Simulation summary

- the reaction RuCl4* → RuCl3* + Cl* on Ru(0001): harmonic transition-state theory on RPBE//rev-vdW-DF2 (remark: it probably has a faster way to split; further bonds break past the saddle) log10(k_f/s⁻¹) at 200 °C 10.2, log10(k_f/s⁻¹) at 300 °C 10.7, log10(k_f/s⁻¹) at 400 °C 11.1, log10 of the reverse rate constant in s⁻¹ at 300 °C, per site at unit coverages 8.5, log10 of the reactive sticking probability at 300 °C 0.0